With ωB97X-D3(BJ), we obtain for the first-order saddle point on the gas-phase protolysis pathway from TaH2Br3 + H2 to TaH3Br2 + HBr (on the S = 0 spin surface) an imaginary frequency magnitude of 487 cm-1 and an overall charge on the first reactant's atoms by Hirshfeld (stockholder) partitioning of 0.00 e. With B3LYP-D4/C-PCM, we obtain for the second transition state in the aqueous cleavage of the Al-N bond of Al(OH)2(H2O)-NHAl(OH)2(H2O) (a cluster model of AlN) by two HF (3 further explicit waters, etchant at 1 mol/L, its parts already together, a path on which the metal first binds the new group; at this point: Al-F forms) an imaginary frequency magnitude of 92 cm-1 and an angle between the forming bond and the leaving-group bond of 75 degrees. With ωB97X-V, we obtain for the transition state (TS) of MoF5 + SiH3N(CH3)2 → Mo(N(CH3)2)F4 + SiH3F, a gas-phase ligand exchange (S = 1/2 pathway) an imaginary frequency magnitude of 171 cm-1, an overall charge on the first reactant's atoms by Hirshfeld (stockholder) partitioning of -0.08 e and an α minus β electron population on the first reactant's atoms of 0.99. Calculations on the second saddle point along the reaction coordinate for W–O cleavage by HF2⁻ in water (WO3 modeled as a WO2(OH)-OWO2OH cluster) (3 further explicit waters, etchant at 1 mol/L, a path on which the metal first binds the new group; at this point: W-F forms and H transfer) with B3LYP-D4/C-PCM yield an imaginary frequency magnitude of 58 cm-1, an internuclear distance of the nascent W–F bond of 2.874 Å and an angle between the forming bond and the leaving-group bond of 74 degrees. With ωB97X-D3(BJ), we obtain for the transition state of the gas-phase ligand exchange WBr5 + SiH2Cl2 → WBr4Cl + SiH2BrCl (doublet path) an imaginary frequency magnitude of 131 cm-1, an overall charge on the first reactant's atoms by Hirshfeld (stockholder) partitioning of 0.03 e and an α minus β electron population on the first reactant's atoms of 0.96. Calculations on the transition state of the gas-phase reaction MoOF4 + Si(OCH3)(OSiH3)3 → Mo(OSi(OSiH3)3)(CH3O)F4 (singlet path; second reactant: a molecular model of a methoxy group; surface modeled: silica) with ωB97X-V yield an imaginary frequency magnitude of 85 cm-1 and an overall charge on the first reactant's atoms by Hirshfeld (stockholder) partitioning of -0.02 e. With ωB97X-D3(BJ), we obtain for the first-order saddle point on the gas-phase protolysis pathway from TiBr3Cl + HCl to TiBr2Cl2 + HBr (on the S = 0 spin surface) an imaginary frequency magnitude of 472 cm-1 and an overall charge on the first reactant's atoms by Hirshfeld (stockholder) partitioning of -0.04 e.